Q: What does r2SCAN+rVV10 give for PtTiSi (P63mc)?
A: The DOS within ~0.2 eV of E_F is 0.314 states/eV per atom and the energy difference ΔE with respect to the Pnma phase is 78.62 meV per atom.

Q: What does rMS-RPBEl give for La2C2As4ClF (Pm) (at 2 GPa)?
A: The volume per atom is 21 A^3/atom.

Q: What does HSE06 give for BiSr2I (R-3m) (P2/m ordered phase, 50% dissimilar pairs) (remark: doubtful: it includes the strain energy of another functional's geometry)?
A: The energy difference ΔE with respect to the R-3m ordered configuration is -0.003 meV per atom.

Task: estimate the r2SCAN+D3(BJ) result for C8H6Se2 (P21/c) (at 1.5 gigapascals).
Answer: volume per atom 11 A^3/atom